Compound	Symmetry	Case	Functional	Remark	Result
gamma′-trinickel aluminide	Pm-3m, #221	uniaxially strained by +2% along [001]	vdW-DF2	-	volume 12.1 Å³ per atom
RbLi2SbBr6	R-3, #148	(0001) plane strained biaxially by -1.6%	HSE06	-	theoretical band gap 3.73 eV
Ti3RhCo2	P4/mmm	-	r2SCAN	doubtful	elastic constant C44 82.54 GPa; Poisson's ratio (Hill average) 0.308; longitudinal speed of sound in a polycrystal 6.202 km/s; transverse speed of sound in a polycrystal 3.266 km/s; elastic Debye temperature 453.0 K
Zr2MoPd	P4/mmm, #123	-	HSE06	-	energy of formation -0.46 eV per atom